Computed values

Task: estimate the PBEsol (partly with r²SCAN force constants) + T-matrix and Boltzmann transport result for a sodium interstitial in beta-carborundum (1×10²⁰ cm⁻³ of defects in the +1 charge state, neglecting phonon-carrier scattering) (remark: the same calculation in r2SCAN missed its lab check on dopants that give free carriers; the defect's scattering is probably a little low; may not be converged in the phonon mesh).
Answer: phonon thermal conductivity k_ph at room temperature for a Casimir length of 20 nm 27.0 W/m·K, phonon thermal conductivity k_ph at room temperature for a Casimir length of 100 nm 59.5 W/m·K and phonon thermal conductivity k_ph at room temperature for a Casimir length of 1000 nm 121 W/m·K